{"formula": "HfGa5Sm3O14", "sg": "#1", "xc": "DFT-r2SCAN", "shear modulus of elasticity [GPa]": 37, "Young's modulus [GPa]": 98}